DFT results

T-phase (P42/nmc) HfO2 (110) film with 8 layers of metal ions and vacuum on both sides, indices based on a 3.6 × 3.6 × 5.2 Å unit cell, F substituted for 2 O per 26 Å² on each face, 2 F per O removed / LDA on r2SCAN+rVV10 geometries (remark: not checked against measurements) / energy of the parent bulk crystal relative to the bulk monoclinic (P21/c) phase: 114.6 meV per cation
T-phase (P42/nmc) ZrO2 (001) film with 6 layers of metal ions and vacuum on both sides, indices for (a, b, c) = (3.6, 3.6, 5.2) Å, 1 NH3(ads) per 26 Å² on each side / r2SCAN on r2SCAN+rVV10 geometries (remark: not checked against measurements) / energy of the parent bulk crystal relative to the bulk monoclinic (P21/c) phase: 79.8 meV per cation
freestanding (011)-oriented Hf0.5Zr0.5O2 thin film 5 cation layers thick, cut from the ferroelectric orthorhombic Pca2_1 phase, [001] polar axis, Hf and Zr on alternating atomic planes, pristine surfaces / one-shot HSE06 on r2SCAN+rVV10 orbitals and geometries (remark: not checked against measurements) / energy of the parent bulk crystal relative to the bulk monoclinic (P21/c) phase: 66.1 meV per cation